1. CaIr2Ge2 (space group I4/mmm): r2SCAN meta-GGA E_f -0.7 eV/atom
2. MoPb2 (space group I4/mcm): DFT (PBEsol) E_f 0.4 eV/atom
3. Zn3LaAl2 (space group #191): PET-OMat-S (machine-learned potential) E_f -0.3 eV/atom
4. Ga2NiRhSr (space group #119): DFT (PBEsol) E_f -0.5 eV/atom
5. AlMgGa4Ni6 (space group #139): r2SCAN meta-GGA E_f -0.4 eV/atom
6. Nb2Mo4CuPt (space group Pmmm): PET-OMat-S (machine-learned potential) E_f 0.0 eV/atom
7. FrPdH (space group Cmcm): HSE06 hybrid DFT E_f -0.3 eV/atom
8. NiTiSi4 (space group #123): DFT (PBEsol) E_f -0.5 eV/atom
9. lutetium niobate (space group #12): DFT (PBEsol) E_f -3.1 eV/atom
10. Ga4NAs2P (space group #121): PET-OMat-S (machine-learned potential) E_f -0.3 eV/atom
11. Hg4Pb2Se3S3 (space group #1): r²SCAN+rVV10 (remark: doubtful: it includes the strain energy of another functional's geometry) E_f -0.3 eV/atom
12. NiGaGe (space group P4/nmm): DFT-LDA (remark: doubtful: it includes the strain energy of another functional's geometry) E_f -0.3 eV/atom
13. Cu2ZnGeTeSe3 (space group #8): DFT-LDA (remark: doubtful: it includes the strain energy of another functional's geometry) E_f -0.3 eV/atom
14. IrBaAs2 (space group #166): r²SCAN+SOC E_f -0.8 eV/atom
15. gallium antimonate (space group #14): MACE-MPA-0 (machine-learned potential) E_f -1.8 eV/atom
16. Ti2TaZn (space group P4/mmm): WC (remark: doubtful: it includes the strain energy of another functional's geometry) E_f -0.1 eV/atom